Calculated properties

compound	space group	system	theory	lowest Γ-point phonon frequency excluding acoustic modes (imaginary reported as negative) [cm^-1]
cadmium zinc telluride (CdZnTe$_2$)	P3m1, #156	uniaxially strained by +0.75% along [11-20]	PBEsol	32.48